Compound, Symmetry, System, Theory, Remark, Result
monoclinic HfO2, P21/c, "F(O)–Nb(Hf), charge 0, spin 1, on the O site with 3 Hf at a mean 2.08 Å, about C1 symmetry, nucleus: Hf with 7 O at 2.04 to 2.26 Å, 3.33 Å from the atom with the most spin", PBEsol on HSE06 geometries, -, atomic spin population (Voronoi partitioning) 0.022 electrons
metathesis reaction SiH3N(CH3)2 + SnCl4 → SiH2ClN(CH3)2 + SnHCl3 in the gas phase, -, -, transition-state theory with Eckart tunneling on ωB97M-V//ωB97X-D3(BJ), not checked against measurements, log₁₀ of the rate coefficient in cm³ molecule⁻¹ s⁻¹ at 100 °C in the high-pressure limit -27.7; log₁₀ of the rate coefficient in cm³ molecule⁻¹ s⁻¹ at 200 °C in the high-pressure limit -25.0; log₁₀ of the rate coefficient in cm³ molecule⁻¹ s⁻¹ at 300 °C in the high-pressure limit -23.2; log₁₀ of the rate coefficient in cm³ molecule⁻¹ s⁻¹ at 400 °C in the high-pressure limit -22.0
Si dangling bond (backed by three C) with N in place of the Si near the interface of SiO2 on the polar faces of 4H-SiC (model 2), -, "0.8 Å inside 4H-SiC from interface 1, SiO2/4H-SiC on the (0001) Si face", DFT-r2SCAN, one site in one model; the same calculation in HSE06 missed its lab check, Fermi level above the 4H-SiC VBM at which charge states +1 and 0 have equal formation energy 0.46 eV
dissociation step *Rh(C2H4)2 → *Rh(C2H4) + *C2H4 on the (100) facet of Rh, -, -, r²SCAN+rVV10//rev-vdW-DF2, the same calculation in rev-vdW-DF2 missed its lab check, activation energy from the adsorbed reactant 0.28 eV
Rh2Si, Pnma, "Co2Si-type structure, axes b < a < c, in tension along [010], other stresses relaxed", DFT-r2SCAN, not checked against measurements; approximate; only a few wavevectors were tested, soft-phonon-limited theoretical strength (true stress) 16.7 GPa; tensile engineering strain at first instability 10.3 %
h-BN, P63/mmc, "Mg(B), at the measured lattice, charge +1, spin 1, about C3v symmetry, nucleus: Mg with 4 N at 1.99 to 2.11 Å, part of the defect, 1.99 Å from the atom with the most spin", r²SCAN on HSE06 geometries, -, ²⁵Mg NQCC -11.5 MHz; atomic spin population (Voronoi partitioning) -0.002 electrons
Ir(C2H4)2Cp adsorbed on Ir(211), -, -, detailed balance with unit sticking on r²SCAN+rVV10//rev-vdW-DF2, "the same calculation in rev-vdW-DF2 missed its lab check on binding energies; an adsorbate's ring lies on the surface, and has nearly left its metal; some starts fell apart, so it may be short-lived", common logarithm of the desorption rate coefficient k_des in s⁻¹ at 200 °C -42.2; common logarithm of the desorption rate coefficient k_des in s⁻¹ at 300 °C -31.5; common logarithm of the desorption rate coefficient k_des in s⁻¹ at 400 °C -24.1
amorphous 5:1:6 indium-gallium-zinc oxide, -, "In atom (bonded to 6 O; 3.92 Å from the defect) at an O vacancy holding two H (charge +2; as one H on metal and a hydroxyl; the missing O was bonded to 4 Zn; nearest metals Zn at 1.9 Å, Zn at 1.9 Å, Zn at 2.0 Å, Zn at 2.0 Å and Ga at 3.6 Å)", DFT-r2SCAN, "not checked against measurements; a learned potential made the glass; without the cell's charged background, about 0.2 eV higher per unit of positive charge; with the core hole its sign may differ", "In 1s binding energy shift without final-state effects, relative to the In average in the defect-free film 0.57 eV; ΔEB(In 1s, initial state) with respect to the same site in the defect-free cell 0.14 eV"
an extra Ga atom in amorphous Ru50Zr50, -, "relaxed from the largest voids, mean over sites", RPBE on r²SCAN geometries, the same calculation in r2SCAN missed its lab check; a learned potential made the glass; single hops understate the barrier to diffusion, lowest hopping barrier (single jump) 1.04 eV
amorphous 5:1:3 indium-gallium-zinc oxide, -, "O atom (neighbours Ga at 1.82 Å (which has 4 O), In at 2.11 Å (6 O), In at 2.30 Å (5 O); 3.31 Å from the defect) at an O vacancy holding one H (charge +1; as H on metal; the missing O was bonded to 4 In; nearest metals In at 2.0 Å, In at 2.0 Å, In at 2.3 Å, In at 3.6 Å and In at 3.6 Å)", r²SCAN ΔSCF, "not checked against measurements; a learned potential made the glass; without the cell's charged background, about 0.2 eV higher per unit of positive charge", O 1s XPS binding energy shift vs. the mean over O atoms in the defect-free film -0.44 eV
Si on Hf's site near the interface of monoclinic HfO2(001) on amorphous SiO2, -, "site 1.3 Å inside monoclinic HfO2, counted from interface 1, coordinated to 7 O", TASK, one site in one model; the same calculation in HSE06 missed its lab check, effective correlation energy U_eff at charge state 0 4.99 eV; effective correlation energy U_eff at charge state -1 -0.64 eV
the aqueous cleavage of the Ge-Si bond of Ge(SiH3)3-SiH3 (a cluster model of SiGe) by HF with H3O⁺, -, "3 further explicit waters, etchant at 1 mol/L, its parts already together, direct path with no adduct", PBE0-D3(BJ)/SMD//B3LYP-D4, this method missed its lab check, "G(reactant complex) − G(separated reactants) at 25 °C 32.0 kJ mol⁻¹; free energy of activation for Ge–F bond formation with Ge–Si bond cleavage and 3 hydrogen transfers at 25 °C, measured from the isolated reactants 201.2 kJ mol⁻¹; Gibbs free energy change from the separated reactants to the product complex at 25 °C 53.7 kJ mol⁻¹"
one O atom on free-standing monolayer h-BN with a nearest-neighbour vacancy pair, -, -, r²SCAN+rVV10, barely checked against measurements, "BE at the most stable site (vs. gas-phase atom, positive if bound) 9.55 eV; adsorption energy referenced to ½ O2, at the deepest site -6.75 eV; energy relative to an adatom on the pristine sheet, at its deepest site -8.01 eV"
wurtzite BeO, P63mc, interstitial Fe, DFT-HSE06, a lower state may be missing; less sure for a partly filled d or f shell; the host's gap may be too narrow; the guest may have taken a host atom's site; this method missed its lab check, transition level ε(3+/2+) measured from the VBM 1.59 eV; transition level ε(3+/2+) measured down from the CBM 7.97 eV; transition level ε(2+/+) measured from the VBM 4.36 eV; transition level ε(2+/+) measured down from the CBM 5.20 eV; transition level ε(+/0) measured from the VBM 6.33 eV; transition level ε(+/0) measured down from the CBM 3.23 eV
gas-phase dissociative ionization e⁻ + SeCl(OSiMe3) → SeCl + OSiMe3⁺ (rearranged) + 2 e⁻, -, -, ωB97M-V//ωB97X-D3(BJ), not checked against measurements, 0 K thermochemical threshold energy 8.76 eV
"CH3CH2OH(a) → CH2CH2OH(a) + H(a) on Ru(0001) precovered with 1.3 2,4-dimethylpentadienyl/nm²", -, "1.59 nm² cell, dmpd: 2,4-dimethylpentadienyl", optB88-vdW//rev-vdW-DF2, the same calculation in rev-vdW-DF2 missed its lab check on clean surfaces' barriers; the clean surface's cell may differ in width, "transition-state energy relative to that on the clean surface, both referenced to the gas phase 0.17 eV"
Ge dangling bond back-bonded to three Ge atoms near the Al2O3/Ge(001) interface, -, "0.7 Å into the Ge from interface 1, the upper (001) face of Ge against Al2O3, total charge 0, reaction: Ge-H → H in one of that atom's back bonds", r²SCAN + harmonic transition-state theory, one path at one site in one model; a route with other bond changes is lower; only H's modes are counted; no tunnelling; not checked against measurements, KIE (kH/kD) of the forward reaction at 125 °C 1.5; KIE (kH/kD) of the forward reaction at 400 °C 1.5; reverse H/D kinetic isotope effect at 125 °C 1.3; reverse H/D kinetic isotope effect at 400 °C 1.3
monoclinic ZrO2, P21/c, "Ga on Zr's site next to N on O's site, charge +3, spin 1/2, on the O site with 3 Zr at a mean 2.09 Å, about C1 symmetry, nucleus: Ga with 4 O at 1.86 to 1.97 Å and 1 N at 1.94 Å, part of the defect, 1.94 Å from the atom with the most spin", DFT-HSE06, the isotropic part lacks core polarization, "gallium-69 contact hyperfine constant 99.0 MHz; b(⁶⁹Ga) (axial hf term, A∥ = a + 2b) 11.4 MHz"
splitting of surface-bound CH3CH2I into surface-bound C2H5 and I on the molybdenum (110) surface already carrying 2.3 cyclopentadienyl ligands per square nanometer, -, supercell area of 1.75 nm², harmonic transition-state theory on r²SCAN+rVV10//rev-vdW-DF2, the same calculation in rev-vdW-DF2 missed its lab check on clean surfaces' barriers; any barrier to entering the layer is left out, "log₁₀ of the reaction probability per gas-surface collision at 300 °C, without blocking by the layer 0.0"
amorphous 2:3:1 indium-gallium-zinc oxide, -, "O atom (bonded to 2 Ga and 1 Zn; 3.40 Å from the defect) at an O vacancy (charge 0; the missing O was bonded to 3 In and 1 Ga; nearest metals In at 1.7 Å, In at 2.3 Å, Ga at 2.5 Å, Ga at 2.8 Å and In at 2.8 Å)", HSE06 on r²SCAN geometries, such values missed their lab check; a learned potential made the glass, electric quadrupole coupling constant C_Q of the O-17 nucleus 5.63 MHz
O interstitial near the amorphous HfO2/amorphous In2O3 interface, -, "layer: amorphous In2O3, distance from interface 1: 1.4 Å, bonded atoms: 2 In + 1 O (charge +2), 4 In (charge -2)", TASK, one site in one model; includes a wider rearrangement of the stack; the defect moves or rebonds away from this site; not converged with the cell's size; its depth differs with its charge; the same calculation in HSE06 missed its lab check, effective correlation energy U_eff at charge state +1 0.05 eV
bare MgO(100), -, "ligand transfer O* + MoF6 → O-MoF5* + F*, which hands F to a top Mg atom (originally bonded to 5 O), 1.41 nm² cell", RPBE//r²SCAN+rVV10, not checked against measurements; includes a rearrangement of the surface; its electronic state is in doubt; the path was followed in a higher electronic state, ΔE_rxn (separated reactants → product) 0.20 eV
a-InZnO (In:Zn = 2:1), -, "O atom (of a hydroxyl; neighbours Zn at 2.03 Å (which has 5 O), Zn at 2.05 Å (4 O), Zn at 2.18 Å (6 O); H at 0.971 Å; 0.97 Å from the defect) at interstitial H (charge -1; as a hydroxyl; nearest metals Zn at 2.4 Å, Zn at 2.5 Å, Zn at 2.5 Å, Zn at 2.6 Å and In at 3.0 Å)", HSE06 on r²SCAN geometries, "such values missed their lab check; a learned potential made the glass; it may ionize in a larger cell; metals trap two of the electrons, and in HSE06 such forms are almost never as stable as charge +1", electric quadrupole coupling constant C_Q of the O-17 nucleus -5.80 MHz; electric field gradient asymmetry parameter 0.54
amorphous In-Ga-Zn oxide (In:Ga:Zn = 1:2:1), -, "O atom (bonded to 2 In and 1 Ga; 3.81 Å from the defect) at an O vacancy holding one H (charge -1; as H on metal; the missing O was bonded to 1 In and 2 Ga; nearest metals Ga at 1.9 Å, In at 2.0 Å, Ga at 2.5 Å, Zn at 2.7 Å and In at 3.1 Å)", DFT-r2SCAN, "such values missed their lab check; a learned potential made the glass; metals trap two of the electrons, and in HSE06 such forms are almost never as stable as charge +1; includes a lasting rearrangement of the glass", electric quadrupole coupling constant C_Q of the O-17 nucleus 5.17 MHz; electric field gradient asymmetry parameter 0.30